{"compound": "RuCr2AuO4", "space_group": "C2/m", "method": "PBE", "remark": "not the ground state", "average distance from the Ru site to its 2 nearest neighbors [Å]": 2.036}